Calculated properties

triclinic C$_{20}$H$_{16}$Br$_{4}$InS$_{8}$Se$_{8}$ (P$\bar{1}$, no. 2), at 1 GPa | r2SCAN+D4 | calculated band gap: 0.00 eV
tetragonal Zr$_{3}$GeO$_{8}$ (I$\bar{4}$2m, no. 121), +1.2% shear strain between [001] and [110] | HSE06 hybrid DFT | calculated band gap: 5.77 eV
rhombohedral P$_{2}$S$_{2}$Se (R$\bar{3}$m, no. 166) | HSEsol | calculated band gap: 0.67 eV
ScAgZnAl (F-43m) | HSE06 hybrid DFT | calculated band gap: 0.00 eV
monoclinic BaSrBi$_{4}$O$_{8}$ (Cm, no. 8) | RS-DDH | calculated band gap: 4.14 eV
orthorhombic Ca$_{2}$PtO$_{4}$ (Cmmm, no. 65), at 6 GPa | DD-PBE0 | calculated band gap: 3.70 eV
Hf4S6SeTe (P3m1) | r2SCAN+rVV10 | calculated band gap: 0.00 eV
trigonal NaAgBaCrV$_{2}$O$_{8}$ (P3m1, no. 156) | HSE06 hybrid DFT | calculated band gap: 0.00 eV
rhombohedral caesium lead bromide (R$\bar{3}$c, no. 167) | DD-RSH-CAM | calculated band gap: 3.40 eV
ZrSe (P-62m) | HSE12s | calculated band gap: 0.00 eV
monoclinic Ba$_{2}$Mn$_{2}$Rh$_{2}$As$_{3}$P (C2, no. 5), at 4.5 GPa | PBEsol+DMFT | calculated band gap: 0.00 eV
tetragonal Sc$_{2}$Cd (I4/mmm, no. 139) | LAK | calculated band gap: 0.00 eV